Computed values

PW91 run on MgO in Fm-3m, (001) surface, 12.6 Å film finished: calculated direct band gap = 3.635 eV; vs lab value: bulk MgO (Fm-3m): band gap = 7.8 eV (direct)
DFT (LDA) run on Ni, substitutional Au dopant, 1 in every 27 substituted finished: a-axis lattice constant = 3.455 Å, mean dopant–neighbour distance over the 12 closest atoms = 2.497 Å, relative change in mean atomic volume = 2.642 %
WC run on Li2Mg4CoAu (11-20) surface in R-3m, rhombohedral, 6.8-Å-thick slab finished: DOS within ~0.2 eV of EF = 0.618 states/eV per atom
PBE0@PBE run on InGaAl2O6 in R3, neutral In-on-Al antisite (site 1 of 2), 40-atom cell finished: calculated maximum bandgap in the neighbourhood of the Fermi energy = 5.541 eV, calculated gap between the highest occupied and lowest unoccupied levels = 5.541 eV